First-principles data

[r2SCAN] GaCo6Y12 (No. 204): volume = 23.9 Å³ per atom
[r2SCAN] Al3Ga4Ag2 (No. 2): volume = 17.5 Å³ per atom
[r2SCAN] LaZrRh2 (P4/mmm): volume = 20.1 Å³ per atom
[r2SCAN] PbPtP2O8 (No. 12): volume = 12.9 Å³ per atom
[r²SCAN+rVV10] BiMgBaSb (No. 139): volume = 33.1 Å³ per atom
[r²SCAN+U] SnRhMnO6 (No. 102): volume = 10.6 Å³ per atom
[r2SCAN] Cu2Ir (No. 12): volume = 12.6 Å³ per atom
[r²SCAN+U] TiPuO5 (No. 12): volume = 12.9 Å³ per atom
[r2SCAN] In3Ir2Sr3 (No. 12): volume = 28.4 Å³ per atom
[r2SCAN] Ba6Ca6MgC13O39 (No. 146): volume = 12.9 Å³ per atom
[r²SCAN+U+rVV10] Tl2FeC2O6 (No. 12): volume = 13.5 Å³ per atom
[r2SCAN] Cu2Pd5La2 (No. 123): volume = 18.2 Å³ per atom
[r2SCAN] CsBi(CO3)2 (C2/c): volume = 15.7 Å³ per atom
[r2SCAN] ZnCoTi (No. 63): volume = 13.3 Å³ per atom
[r²SCAN+U+rVV10] CsCaCo2Cl8 (P-1): volume = 27.2 Å³ per atom
[r2SCAN] SrAc2H8 (Immm): volume = 13.5 Å³ per atom